DFT results

Ag5Sn (space group C2) by r²SCAN → V/N 18.2 Å^3/atom
SrH2CdO2Cl2 (space group P3m1) by PBEsol → V/N 16.2 Å^3/atom